Calculated properties

compound	symmetry	case	experiment	theory	remark	surface energy [J/m2]
(001) rock salt stannous telluride surface	No. 225	slab thickness = 6.3 Å	-	WC	doubtful: it includes the strain energy of another functional's geometry	0.20
(0001) α-quartz silicon(IV) oxide surface	No. 152	slab thickness = 5.5 Å	SiO2 (quartz, P3121): mean surface energy = 0.78 J/m² (powder)	PBE	doubtful: it includes the strain energy of another functional's geometry	2.21
argutite (germanium(IV) oxide)	-	(100) surface, slab thickness = 11.2 Å	-	LDA	-	1.37
(100) LaCuSbO surface	No. 129	slab thickness = 8.2 Å	-	PBE	-	0.62